Simulation summary

Formula & Symmetry & Case & Theory & Remark & Result & experimental value \\
\hline
cubic MgV$_{3}$N & Pm$\bar{3}$m & - & GGA-PBEsol & - & D(E) averaged from about 0.2 eV below to about 0.2 eV above E$_{F}$ 1.451 states/eV per atom; spin polarization around the Fermi energy -0.76 %; arithmetic mean of the Voigt and Reuss shear moduli 48.53 GPa; Young's modulus (Voigt–Reuss–Hill average) 134.2 GPa; C$_{11}$ 250.5 GPa; C$_{12}$ 161.3 GPa & - \\
PtZn3 & I4/mmm & - & BLYP & - & cell volume per atom 15.5 Å³ per atom & - \\
Hf4GaGeC2 & P-6m2 & - & LDA & - & formation energy per atom -0.88 eV per atom & - \\
C11H15AgCl2N2O2 & P1 & - & HSE06+D3(BJ) & - & theoretical bandgap 1.67 eV & - \\
orthorhombic Ti$_{2}$Ta$_{3}$V$_{3}$ & Immm & under an applied pressure of 5 GPa & PET-OMat-S (machine-learned potential) & - & cell volume per atom 15.7 Å³ per atom & - \\
tetragonal Ca$_{2}$BiI & P4/mmm & - & GGA-PBEsol & - & C$_{33}$ 99.37 GPa; C$_{44}$ 12.73 GPa; Poisson's ratio ν$_{H}$ in the Hill approximation 0.266; longitudinal acoustic velocity (polycrystalline average) 3.268 km s⁻¹; polycrystalline shear wave velocity 1.844 km s⁻¹; Debye temperature from elastic constants 190.6 K & - \\
Sr2Sc2O5 & P4/mmm & on the lattice of Sr2Lu2O5 & HISS & - & theoretical bandgap 4.05 eV & - \\
monoclinic C$_{16}$H$_{8}$F$_{2}$N$_{2}$S$_{2}$ & P2$_{1}$/c & - & r2SCAN+D3(BJ) & - & hole eff. mass (directional harmonic avg.) 1.509 m₀ & - \\
RuPtGe2Si2 & R-3m & - & r2SCAN+rVV10 & - & D(E) averaged from about 0.2 eV below to about 0.2 eV above E$_{F}$ 0.405 states/eV per atom & - \\
tetragonal HgCd$_{6}$Te$_{7}$ & I$\bar{4}$m2 & - & MACE-MPA-0 (machine-learned potential) & - & arithmetic mean of the Voigt and Reuss shear moduli 12.16 GPa; Young's modulus (Voigt–Reuss–Hill average) 32.53 GPa; C$_{11}$ 54.05 GPa; C$_{12}$ 17.68 GPa; C$_{13}$ 28.93 GPa; C$_{33}$ 42.37 GPa & - \\
tetragonal Nb$_{2}$CoIrNi$_{8}$ & P$\bar{4}$m2 & ε_[100] = +0.8%, uniaxial & GGA-PBEsol & - & magnetization M 0.24 μB/atom & - \\
ZnTiH6 & Fm-3m & - & vdW-DF & - & formation energy per atom 0.23 eV per atom & - \\
tetragonal HfRu$_{5}$Al$_{4}$ & P4/mmm & under an applied pressure of 5 GPa & GGA-PBEsol & - & cell volume per atom 13.6 Å³ per atom & - \\
tetragonal ordered Mg$_{0.5}$Cd$_{1.5}$TaPd$_{9}$ & I4mm & - & r²SCAN & - & formation energy per atom -0.43 eV per atom & - \\
orthorhombic ordered Ti$_{3}$Te$_{0.5}$S$_{0.5}$ & Amm2 & Amm2 ordered phase, 67% dissimilar pairs & HSE & doubtful: it includes the strain energy of another functional's geometry & formation energy per atom -0.61 eV per atom & - \\
tetragonal Ni$_{2}$P & I4/mcm & - & BEEF-vdW & - & D(E) averaged from about 0.2 eV below to about 0.2 eV above E$_{F}$ 0.721 states/eV per atom & - \\
trigonal P$_{2}$Se$_{3}$ & P$\bar{3}$m1 & - & MACE-MPA-0+D3(BJ) (machine-learned potential) & - & arithmetic mean of the Voigt and Reuss shear moduli 19.16 GPa; Young's modulus (Voigt–Reuss–Hill average) 50.43 GPa; C$_{11}$ 77.16 GPa; C$_{12}$ 33.99 GPa; C$_{13}$ 30.52 GPa; C$_{33}$ 68.64 GPa & - \\
Ag4InSn2Sb & I4/mmm & - & r2SCAN+rVV10 & - & cell volume per atom 23.2 Å³ per atom & - \\
tetragonal Pb$_{2}$SnSTe$_{2}$ & I4/mmm & under an applied pressure of 4.5 GPa & HSE & - & theoretical min. direct gap 0.285 eV & - \\
rhombohedral WTa$_{2}$Mo$_{2}$C$_{5}$ & R3m & - & vdW-DF-cx & - & D(E) averaged from about 0.2 eV below to about 0.2 eV above E$_{F}$ 0.469 states/eV per atom & - \\
hexagonal Pd$_{7}$AuIn$_{4}$ & P$\bar{6}$m2 & - & vdW-DF3-opt1 & - & cell volume per atom 16.8 Å³ per atom & - \\
La3CuZrS7 & P63 & +2.4% biaxial strain in the (10-10) plane & HISS & - & theoretical min. direct gap 3.197 eV; hole eff. mass (directional harmonic avg.) 1.162 m₀ & - \\
rhombohedral W$_{3}$Ti$_{2}$Si$_{2}$C$_{7}$ & R3m & ε_[0001] = -2%, uniaxial & GGA-PBEsol & - & D(E) averaged from about 0.4 eV below to about 0.4 eV above E$_{F}$ 0.389 states/eV per atom; elastic strain energy 3.663 meV per atom; stress along the uniaxial loading direction (positive for tension) -5.020 GPa & - \\
tetragonal CoNi$_{3}$Ge$_{2}$ & P4mm & ε$_{biax}$ = +2.4% in the (001) plane, all other strains zero & GGA-PBEsol & - & R at 589 nm 58.19 %; real refractive index (589 nm) 3.067; extinction coefficient k at 589 nm 3.578; real refractive index (193 nm) 1.387; extinction coefficient k at 193 nm 1.959 & - \\
cubic PbTe & Fm$\bar{3}$m & cell parameters taken from InTe & GGA-PBEsol & - & Poisson's ratio ν$_{H}$ in the Hill approximation 0.303 & unstrained PbTe (Fm-3m): Poisson's ratio 0.26 \\
tetragonal Ti$_{7}$Ru & I4/mmm & - & r²SCAN & - & cell volume per atom 16.4 Å³ per atom & - \\
orthorhombic Fr$_{3}$RbCu$_{4}$ & Pmmm & - & GGA-PBEsol & - & formation energy per atom 0.65 eV per atom & - \\
tetragonal ordered Zr$_{0.75}$Ti$_{0.25}$O$_{2}$ & I$\bar{4}$2m & - & mBJ & - & hole eff. mass (directional harmonic avg.) 1.950 m₀ & - \\
monoclinic Mo$_{4}$ZrSTe$_{9}$ & Cm & - & r2SCAN+rVV10 & - & D(E) averaged from about 0.4 eV below to about 0.4 eV above E$_{F}$ 0.329 states/eV per atom & - \\
cesium uranium iodide Cs2UI6 & P-3m1, No. 164 & - & SOGGA11 & - & magnetization M 0.22 μB/atom & - \\
BeCdHgTe3 & P3m1 & - & LDA & - & conduction-band effective mass 0.06 m₀ & - \\
antiperovskite Cu$_{4}$N & Pm$\bar{3}$m & - & TM & - & D(E) averaged from about 0.2 eV below to about 0.2 eV above E$_{F}$ 0.336 states/eV per atom & - \\